Computed values

Within RPBE-D3//r2SCAN+rVV10, CHF3 on the fully Si–H terminated Si(111) surface (molecularly adsorbed at 0.87 per nm²) (remark: not checked against measurements) is found to have an adsorption energy (negative if bound) of -0.12 eV. SiH2(NHtBu)2 adsorbed on Ru(0001), with a quarter layer of O in hcp hollows (2×2) (molecularly adsorbed at 0.57 per nm²) was studied in r2SCAN+rVV10 (remark: not checked against measurements; at best metastable, as a reacted form is lower in r2SCAN+rVV10), where its adsorption energy (negative if bound) equals -1.92 eV. SiH4 adsorbed on hydroxylated MgO(111), with 13.1 bridging OH per nm² (coverage 1.09 per nm², intact) was studied in RPBE-D3//r2SCAN+rVV10 (remark: not checked against measurements), where its adsorption energy (negative if bound) equals -0.25 eV. SiCl4 on amorphous Al2O3 bearing 7.2 nm⁻² F (molecularly adsorbed at 0.90 per nm²) was studied in RPA@PBEsol//r2SCAN+rVV10 (remark: not checked against measurements; one small patch, and a learned potential made the glass; the surface is metastable, as it has a lower form), where its adsorption energy (negative if bound) equals -0.41 eV. Within RPBE//rev-vdW-DF2, Ir(EtCp)(chd) adsorbed on Ir(111) (chd: 1,3-cyclohexadiene) (remark: the same calculation in rev-vdW-DF2 missed its lab check) is found to have an adsorption energy (negative if bound) of 0.55 eV and a formation energy (against Ir(s), CH4(g) and H2(g)) of 16.42 eV. acetylacetone (enol) adsorbed on bare anatase TiO2(101) (molecularly adsorbed at 0.86 per nm²) was studied in rev-vdW-DF2//r2SCAN+rVV10, where its adsorption energy (negative if bound) equals -1.06 eV. MoF6* on Si-terminated Mo5Si3(110) was studied in r2SCAN+rVV10//rev-vdW-DF2 (remark: the same calculation in rev-vdW-DF2 missed its lab check), where its adsorption energy (negative if bound) equals -2.25 eV and its formation energy (against Mo(s), HF(g) and H2(g)) equals -3.79 eV. Within RPBE-D3//r2SCAN+rVV10, atomic O adsorbed on amorphous HfO2 with 6.7 OH per nm² (coverage 0.84 per nm²) (remark: not checked against measurements; one small patch, and a learned potential made the glass; a bond of the surface opens) is found to have an adsorption energy (negative if bound) of -2.43 eV and an adsorption energy (against half a free O2 molecule) of 0.47 eV. Within r2SCAN+rVV10, SiMe2Cl2 adsorbed on α-cristobalite SiO2(101) with 4.9 single silanols per nm² (molecularly adsorbed at 0.61 per nm²) (remark: this method missed its lab check) is found to have an adsorption energy (negative if bound) of -0.53 eV. HF at the β-Si3N4(0001) surface with F and NH densities of 6.0 and 6.0 per nm² (molecularly adsorbed at 0.67 per nm²) was studied in rev-vdW-DF2//r2SCAN+rVV10 (remark: not checked against measurements), where its adsorption energy (negative if bound) equals -0.31 eV. Within ωB97M-V//r2SCAN+rVV10, Si2H6 adsorbed on Si0.5Ge0.5(100)-(2×1), with one H on each dimer atom (coverage 0.82 per nm², intact) (remark: not checked against measurements; one random arrangement of the alloy) is found to have an adsorption energy (negative if bound) of -0.50 eV. Within rev-vdW-DF2//r2SCAN+rVV10, RuO4 adsorbed on bare Cu2O(111) (coverage 0.81 per nm², intact) (remark: not checked against measurements; partly dissociated, with a bond stretched by over 18%; a bond of the surface opens) is found to have an adsorption energy (negative if bound) of -1.38 eV. an amorphous Si2N2O surface (NH2: 1.7 nm⁻², OH: 3.4 nm⁻², NH: 3.4 nm⁻²) with adsorbed HBr (molecularly adsorbed at 0.85 per nm²) was studied in HSE06-D3//r2SCAN+rVV10 (remark: not checked against measurements; one small patch, and a learned potential made the glass; the surface is metastable, as it has a lower form; at best metastable, as a reacted form is lower in r2SCAN+rVV10), where its adsorption energy (negative if bound) equals -0.51 eV. Within RPBE//rev-vdW-DF2, Al(CH3)3 adsorbed on Rh(111) precovered with 7.0 CH3 per nm² (1.01 nm² cell) (remark: the same calculation in rev-vdW-DF2 missed its lab check on clean surfaces) is found to have an adsorption energy (negative if bound) of 0.12 eV. Within HSE06-D3//r2SCAN+rVV10, MgCp2 adsorbed on hydroxylated wurtzite ZnO(10-10), with 3.0 terminal OH, 3.0 bridging OH and 3.0 H2O per nm² (coverage 0.75 per nm², intact) (remark: not checked against measurements; partly dissociated, with a bond stretched by over 18%; the gap nearly closes, so it's sensitive to the cell and method; a bond of the surface opens) is found to have an adsorption energy (negative if bound) of -1.40 eV. a freestanding MoS2 monolayer with adsorbed N2O (molecularly adsorbed at 0.72 per nm²) was studied in r2SCAN+rVV10 (remark: not checked against measurements), where its adsorption energy (negative if bound) equals -0.18 eV. Within r2SCAN+rVV10//rev-vdW-DF2, NO/Ni(111) (remark: the same calculation in rev-vdW-DF2 missed its lab check) is found to have an adsorption energy (negative if bound) of -2.56 eV and a formation energy (against NH3(g), H2O(g) and H2(g)) of 1.90 eV. MeOH adsorbed on bare rutile SnO2(110) (molecularly adsorbed at 0.78 per nm²) was studied in ωB97M-V//r2SCAN+rVV10 (remark: depends on the slab's thickness), where its adsorption energy (negative if bound) equals -1.89 eV. AlMe2Cl adsorbed on hydroxylated bixbyite In2O3(111), with 3.4 bridging OH per nm² (molecularly adsorbed at 0.56 per nm²) was studied in r2SCAN+rVV10 (remark: not checked against measurements; counts from the monomer, though the vapour can be largely dimers; at best metastable, as a reacted form is lower in r2SCAN+rVV10), where its adsorption energy (negative if bound) equals -2.72 eV. C2H2 adsorbed on Mo(110) was studied in RPBE//rev-vdW-DF2 (remark: the same calculation in rev-vdW-DF2 missed its lab check), where its adsorption energy (negative if bound) equals -3.41 eV and its formation energy (against CH4(g) and H2(g)) equals 1.12 eV. NH3 on fluorinated β-Ga2O3(010) (2.9 terminal F and 8.7 bridging F per nm²) (molecularly adsorbed at 0.73 per nm²) was studied in ωB97M-V//r2SCAN+rVV10 (remark: not checked against measurements; the surface is metastable, as it has a lower form; a bond of the surface opens), where its adsorption energy (negative if bound) equals -2.12 eV. trifluoroacetylacetone (enol) adsorbed on bare NiSi(010), in the setting Pnma, whose b is the shortest axis (molecularly adsorbed at 0.89 per nm²) was studied in vdW-DF2 (remark: not checked against measurements; the thin slab distorts; the surface is metastable, as it has a lower form), where its adsorption energy (negative if bound) equals -1.44 eV. OH on the clean bixbyite Y2O3(111) surface (molecularly adsorbed at 0.52 per nm²) was studied in HSE06-D3//r2SCAN+rVV10 (remark: not checked against measurements), where its adsorption energy (negative if bound) equals -2.22 eV. Within rev-vdW-DF2, CF4 adsorbed on bare Co(0001) (coverage 1.19 per nm², intact) (remark: the same calculation in r2SCAN+rVV10 missed its lab check) is found to have an adsorption energy (negative if bound) of -0.14 eV.